Simulation summary

B4La2Mn4Rh (#69)
functional: DFT (PBEsol)
formation enthalpy: -0.36 eV atom⁻¹

BaO8Zn7 (#156)
functional: DFT (PBEsol)
formation enthalpy: -1.56 eV atom⁻¹

Sn2Ge3Si3 (Amm2)
functional: SevenNet-l3i5 (machine-learned potential)
formation enthalpy: 0.11 eV atom⁻¹

HfSTe (P2/m)
functional: PET-MAD-S 1.6 (machine-learned potential)
remark: doubtful: it includes the strain energy of another functional's geometry
formation enthalpy: -1.41 eV atom⁻¹